Simulation summary

Ti_Sc in ScMgSe2I (space group I-4m2) (1 in 5) was studied in HSEsol, where its computed energy gap between occupied and unoccupied states equals 2.037 eV, its net spin magnetic moment per cell equals 1 Bohr magnetons and its max. atomic spin moment m_s equals 0.900 Bohr magnetons. Within PBE, CuNaSe (space group P4/nmm) is found to have a computed energy gap between occupied and unoccupied states of 0.071 eV. Ga_W (next to 3 S and 3 Te) in ordered WS1.5Te0.5 (space group R3m) (1 in 8) was studied in PBEsol, where its computed energy gap between occupied and unoccupied states equals 0.000 eV. Within PBEsol, Ga2In3PAs4 (space group Cm) is found to have a computed energy gap between occupied and unoccupied states of 0.000 eV. In3PAs2 (space group I-4m2) (under -1.5% of biaxial strain in the (001) plane) was studied in PBE, where its computed energy gap between occupied and unoccupied states equals 0.000 eV. Within PBE+D3(BJ), Sb_Se (next to 3 In) in ordered In0.5Ga0.5Se (space group R3m) (1 in 14) is found to have a computed energy gap between occupied and unoccupied states of 0.000 eV. Within HSE06@PBE, SnGeSTe (space group R3m) is found to have a computed energy gap between occupied and unoccupied states of 0.175 eV. SiGe11 (space group P3m1) was studied in PBE, where its computed energy gap between occupied and unoccupied states equals 0.000 eV. Si_Cr⁰ in a sheet of chromium silicon telluride (CrSiTe3) (30-atom cell) was studied in HSE06 (remark: doubtful: the step to a band edge, which was taken from another method's bands, may not hold here), where its computed energy gap between occupied and unoccupied states equals 0.165 eV. V_Bi⁰ in InGaAsBi (space group R3m) (28-atom cell) was studied in PBE, where its computed energy gap between occupied and unoccupied states equals 0.000 eV. Within PBEsol, As_S in ReSTe (space group F-43m) (12.5% As) is found to have a computed energy gap between occupied and unoccupied states of 0.000 eV. V_O⁰ (site 1 of 2) in barium tin oxide (BaSnO3) (space group Cmmm) (under -1.2% of biaxial strain in the (110) plane, 30-atom cell) was studied in PBE+D3, where its computed energy gap between occupied and unoccupied states equals 0.229 eV.